DFT results

## CaPdMnGe$_2$ (I-4m2), (100) face, thickness t = 8.3 Å
PBEsol results
surface energy: 1.3 J/m2

## Ti$_6$Pt$_7$Al$_{16}$ (Fm-3m), point defect Nb$_{Ti}$, 1 in every 6 substituted
r2SCAN results
density of states N(E) averaged over approximately E$_F$ ± 0.4 eV: 0.297 states/eV per atom

## CaCu$_2$As$_2$ (P-3m1), (11-20) face, thickness t = 4.0 Å
HSE06 results
work function: 4.4 eV

## RuAl$_8$, (100)-oriented film, thickness ≈ 13 Å, indexed as {110} in the underlying cubic cell, Ti substituted for the outermost Al
r2SCAN results
remark: doubtful
work function: 3.7 eV

## Nb$_2$BAs (P6$_3$/mmc), (11-20) face, thickness t = 5.0 Å
SevenNet-0 (machine-learned potential) results
surface energy: 2.2 J/m2

## Nb$_2$MoSe$_6$ (P-1), neutral point defect Nb$_{i}$, 36-atom host supercell, chemical potentials taken from the elemental phases
SCAN+rVV10 results
remark: doubtful: it includes the strain energy of another functional's geometry
ΔE$_f$: 0.1 eV

## AuCu$_3$ (Pmmm), neutral point defect V$_{Au}$, 32-atom supercell, Au-rich conditions
HSE06 results
remark: doubtful: it includes the strain energy of another functional's geometry
ΔE$_f$: 1.1 eV

## MgZrSb2 (P-3m1), (10-10) surface, 14.1 Å film
PBEsol results
work function: 4.8 eV